HSE06 gives a self-trapped hole center in the peroxide configuration (q = +2) in amorphous In-Ga-Zn oxide (5:1:6 cation ratio) (on atoms within a few Å of an O site at the top of the valence band, originally bonded to Zn at 1.99 Å, Zn at 2.01 Å, In at 2.10 Å, Zn at 2.17 Å) (remark: a learned potential made the glass; not checked against measurements, and a related check on crystals missed; one site in one model) a (0/+2) transition level below the conduction band of 1.63 eV and a (0/+2) transition level above the valence band of 0.59 eV.

DD-PBE0 predicts that oxygen vacancy in amorphous InGaZnO₄ (cooling rate 270 K/ps) (number of atoms: 168, sample index: 5) (remark: a learned potential made the glass; not checked against measurements; corrected for the glass's own relaxation) has a (+2/0) charge transition level below the conduction band minimum, between the most stable site of each charge state of 0.62 eV.